Computed values

## VPd2 [Immm], -2.4% [001] uniaxial strain, lateral dimensions fixed
PET-MAD-S 1.6 (machine-learned potential) results
energy relative to the unstrained cell: 7.207 meV/atom
uniaxial stress, positive in tension: -7.332 GPa

## Mg4TeSe3 [Pm-3m], -1% biaxial strain in the (111) plane
mBEEF results
energy relative to the unstrained cell: 2.021 meV/atom
mean in-plane stress, positive in tension: -1.426 GPa

## ordered Cd0.2Hg0.4Zn0.4Se [I-4m2], (001)-plane biaxial strain: +2%, cell clamped out of plane
Stillinger-Weber (force field) results
energy relative to the unstrained cell: 8.272 meV/atom
mean in-plane stress, positive in tension: 2.487 GPa

## Ca2V2O7 [P-1], +1.5% uniaxial deformation along [010]
PET-OMat-S (machine-learned potential) results
energy relative to the unstrained cell: 1.068 meV/atom
uniaxial stress, positive in tension: 1.651 GPa

## ordered AlAs0.4Sb0.6 [R-3m], -3% (11-20) biaxial strain
HSE results
remark: doubtful
energy relative to the unstrained cell: 13.98 meV/atom

## ordered Mg0.25Cd0.75O [P-43m], -1.5% uniaxial deformation along [110]
MACE-MPA-0+D3(BJ) (machine-learned potential) results
energy relative to the unstrained cell: 0.679 meV/atom
uniaxial stress, positive in tension: -0.962 GPa

## ordered In0.25Al0.75P0.75Sb0.25 [Pmm2], -3% (001) biaxial strain
PET-OMAD-S (machine-learned potential) results
energy relative to the unstrained cell: 12.90 meV/atom
mean in-plane stress, positive in tension: -3.000 GPa

## Ga2AlAs3 [P3m1], +3.6% biaxial strain in the (0001) plane, other dimensions held
GGA-PBEsol results
energy relative to the unstrained cell: 29.65 meV/atom
mean in-plane stress, positive in tension: 5.344 GPa

## HfMo2O8 [P-3m1], -1.2% (0001) biaxial strain
rVV10 results
energy relative to the unstrained cell: 1.533 meV/atom
mean in-plane stress, positive in tension: -1.273 GPa

## ordered Ga0.875Al0.125S [P3m1], -1% uniaxial deformation along [11-20]
r2SCAN+rVV10 results
energy relative to the unstrained cell: 0.783 meV/atom
uniaxial stress, positive in tension: -1.170 GPa

## In2Ga4AlP7 [Imm2], -1% uniaxial deformation along [100]
GFN1-xTB (tight binding) results
energy relative to the unstrained cell: 0.688 meV/atom
uniaxial stress, positive in tension: -0.958 GPa

## YNbO4 [P2/c], -2.4% uniaxial deformation along [100]
GGA-PBEsol results
energy relative to the unstrained cell: 5.191 meV/atom
uniaxial stress, positive in tension: -5.694 GPa

## CsRbTeF6 [P3], -0.5% (0001) biaxial strain
SevenNet-l3i5 (machine-learned potential) results
energy relative to the unstrained cell: 0.108 meV/atom
mean in-plane stress, positive in tension: -0.177 GPa

## MgTlBiCl6 [P312], +2.4% biaxial strain in the (11-20) plane, other dimensions held
r2SCAN+rVV10+SOC results
energy relative to the unstrained cell: 4.565 meV/atom
mean in-plane stress, positive in tension: 0.964 GPa

## CuGaC4N4 [P-43m], +0.75% uniaxial deformation along [111]
GGA-PBEsol results
energy relative to the unstrained cell: 0.068 meV/atom
uniaxial stress, positive in tension: 0.151 GPa

## Cd3Se2Te [P3m1], -1.5% (0001) biaxial strain
r²SCAN results
energy relative to the unstrained cell: 3.449 meV/atom
mean in-plane stress, positive in tension: -1.204 GPa